DFT results

Fe2 Ni3 (space group #164), -3% biaxial strain in the (0001) plane
functional: PBE
remark: doubtful: the run may have ended in a false, metastable or unconverged electronic or spin state
net spin moment: 1.0 μB/atom
expt.: unstrained Fe0.4Ni0.6 (alloy, Fm-3m): saturation moment per atom 1.45 μB

Cd1 F12 K4 Ni3 (space group #166)
functional: r2SCAN
net spin moment: 0.3 μB/atom

Co3 Fe2 Ni3 (space group #115)
functional: SCAN
net spin moment: 1.6 μB/atom

Hg1 Mn2 Te3 (space group #44)
functional: PBE
remark: not the ground state
net spin moment: 1.7 μB/atom

Ba1 Co2 F8 K2 (space group #166)
functional: PBE+U
net spin moment: 0.5 μB/atom

Mn1 Rb1 Te2 (space group #119), +3% biaxial strain in the (100) plane
functional: PBEsol
net spin moment: 1.0 μB/atom

Cr3 Cu2 La2 O10 (space group #139)
functional: r2SCAN
net spin moment: 0.0 μB/atom

FeSe (space group Cmme), -1.5% uniaxial strain along [010]
functional: r2SCAN+rVV10
net spin moment: 0.0 μB/atom